Compound & Space group & Functional & Remark & Result \\
\hline
Ag3Pd3Te8 & R-3m & r2SCAN+rVV10 & - & silver 4d density of states at the Fermi energy per eV per silver atom 0.20; palladium 4d density of states at the Fermi energy per eV per palladium atom 0.45; tellurium 5s density of states at the Fermi energy per eV per tellurium atom 0.038; tellurium 5p density of states at the Fermi energy per eV per tellurium atom 0.87 \\
C$_{15}$H$_{21}$N$_{2}$P & P-1 & r2SCAN+rVV10 & - & closest H–N contact distance 1.02 Å; closest C–H contact distance 1.08 Å; closest C–N contact distance 1.36 Å; closest P–N contact distance 1.59 Å \\
MnFe$_{2}$Br$_{8}$ & C2/m & r2SCAN+U+rVV10 shifted to the HSE06 gap & - & RI (long-wavelength limit) 2.03; electronic part of the relative permittivity (ε$_{el}$) 4.12; refractive index at 589 nm 2.21; birefringence in the long-wavelength limit 0.157; refractive-index anisotropy at 589 nm 0.241; absorption threshold for vertical transitions at α = 1 μm⁻¹ 2.60 eV \\
C$_{22}$H$_{30}$CuN$_{4}$O$_{14}$S$_{2}$ & P-1 & r2SCAN+rVV10 shifted to the HSE06 gap & - & RI at 589 nm (vibration direction 35° from a) 1.58; principal refractive index at 589 nm (14° from b) 1.74; n (λ = 589 nm, E at 53° to c) 1.75 \\
Fe4Al3B2 & P4/mmm & r²SCAN & - & Drude plasma frequency 1.88 eV; √⟨v_F²⟩ 2.10 ×10⁵ m/s; ρλ 33.0 ×10⁻¹⁶ Ω m²; lowest free-carrier plasma energy 1.85 eV; plasma frequency along the direction where it is highest 1.90 eV; resistivity scaling figure of merit ρλ for the best axis 29.4 ×10⁻¹⁶ Ω m² \\
Sc$_{5}$Zn$_{2}$Bi & I4/mcm & r²SCAN & metallic, and in good metals electrons carry most of the heat & ratio of bulk to shear moduli (K/G) 1.68; longitudinal sound velocity 4.91 km s⁻¹; transverse elastic wave velocity v$_{t}$ 2.83 km s⁻¹; average sound velocity 3.14 km s⁻¹; Θ$_{D}$ 335 K; minimum lattice thermal conductivity κ$_{min}$ 0.76 W/m-K \\
Y$_{8}$AsTe$_{4}$S$_{3}$ & R-3m & r2SCAN+rVV10 & - & mean Bader effective charge Q$_{B}$ of Y 1.67 e; mean Bader effective charge Q$_{B}$ of As -2.11 e; mean Bader effective charge Q$_{B}$ of Te -1.44 e; mean Bader effective charge Q$_{B}$ of S -1.84 e \\
Sc$_{3}$Co$_{2}$Ga$_{4}$ & C2/m & r²SCAN & - & mean Bader effective charge Q$_{B}$ of Sc 1.55 e; mean Bader effective charge Q$_{B}$ of Co -0.70 e; mean Bader effective charge Q$_{B}$ of Ga -0.81 e \\
Sc$_{3}$ZnO & Cmcm & r²SCAN & - & formation energy per atom -1.49 eV atom⁻¹ \\
C$_{14}$H$_{21}$NO$_{3}$Si & P-1 & r2SCAN+rVV10 & - & splitting of the top two valence bands 0.03 eV \\
HgGa2Se2 & R-3m & r2SCAN+rVV10 & - & second-order elastic constant C$_{11}$ 78.8 GPa; second-order elastic constant C$_{12}$ 20.8 GPa; second-order elastic constant C$_{13}$ 9.9 GPa; second-order elastic constant C$_{33}$ 30.0 GPa; second-order elastic constant C$_{44}$ 6.4 GPa; second-order elastic constant C$_{14}$ 4.0 GPa \\
CrNi2Pd & P4/mmm & r²SCAN & - & electronic DOS at the Fermi energy 0.92 per eV per atom \\
Gd3NbO7 & C2221 & r²SCAN & - & valence-band separation E$_{v1}$ − E$_{v2}$ within the VBM spin channel 0.03 eV \\
PTeCl$_{9}$ & Ima2 & r2SCAN+rVV10 & - & V$_{zz}$ at the P nucleus 0.49 ×10²¹ V/m²; P-site field-gradient asymmetry parameter 0.72 \\
Ru2HfSb & P4/mmm & r²SCAN & - & Hf quadrupolar coupling magnitude 1297 MHz; max. NQR freq. (Hf) 278 MHz; V$_{zz}$ at the Sb nucleus 1.92 ×10²¹ V/m²; Sb-site field-gradient asymmetry parameter 0.00; Sb quadrupolar coupling magnitude 25.2 MHz; max. NQR freq. (Sb) 7.56 MHz \\
Ca$_{2}$Rh$_{3}$As & R-3m & r²SCAN & - & calcium 3d density of states at the Fermi energy per eV per calcium atom 0.13; rhodium 4d density of states at the Fermi energy per eV per rhodium atom 0.62; arsenic 4s density of states at the Fermi energy per eV per arsenic atom 0.018; arsenic 4p density of states at the Fermi energy per eV per arsenic atom 0.33 \\